{"compound": "RbAcO2", "space_group": "R-3m, No. 166", "method": "HSE06 hybrid DFT", "energy of formation [eV/atom]": -2.56}
{"compound": "ζ-V2O5", "method": "r2SCAN+rVV10", "energy of formation [eV/atom]": -2.48, "measured": "V2O5 (Pmmn): formation enthalpy -373 kcal/mol (298 K)"}
{"compound": "ThNI", "space_group": "P4/nmm, No. 129", "method": "rev-vdW-DF2", "energy of formation [eV/atom]": -1.87}
{"compound": "HoThSbO2", "space_group": "P4/nmm", "method": "r2SCAN meta-GGA", "energy of formation [eV/atom]": -3.02}
{"compound": "CaAlTeBr3", "space_group": "P3m1, No. 156", "method": "r2SCAN+D3", "energy of formation [eV/atom]": -1.52}
{"compound": "CuAsTe2", "space_group": "R3m, No. 160", "method": "HSE06 hybrid DFT", "energy of formation [eV/atom]": 0.00}
{"compound": "Heusler Ru2TaGa", "space_group": "Fm-3m", "method": "DFT (PBEsol)", "energy of formation [eV/atom]": -0.57}
{"compound": "Rb2LiGaF6", "space_group": "P4/mmm, No. 123", "method": "r2SCAN meta-GGA", "energy of formation [eV/atom]": -3.05}
{"compound": "NbW2Al8", "space_group": "C2/m, No. 12", "method": "DFT (PBE)", "energy of formation [eV/atom]": -0.23}
{"compound": "Sr2NF", "space_group": "R-3m, No. 166", "method": "r2SCAN+rVV10", "energy of formation [eV/atom]": -2.13}
{"compound": "ThRuI", "space_group": "P-3m1", "method": "r2SCAN meta-GGA", "energy of formation [eV/atom]": -0.87}
{"compound": "ScFeB4", "space_group": "Cmmm, No. 65", "method": "r2SCAN meta-GGA", "energy of formation [eV/atom]": -0.63}
{"compound": "CsLa3O2N2", "space_group": "Cm, No. 8", "method": "r2SCAN+rVV10", "energy of formation [eV/atom]": -2.23}
{"compound": "KZn4As3", "space_group": "R-3m, No. 166", "method": "r2SCAN meta-GGA", "energy of formation [eV/atom]": -0.38}
{"compound": "CuTh5PO9", "space_group": "P-3m1, No. 164", "method": "r2SCAN meta-GGA", "energy of formation [eV/atom]": -3.67}
{"compound": "shandite-type Pd3Pb2Se2", "method": "r2SCAN+rVV10", "energy of formation [eV/atom]": -0.46}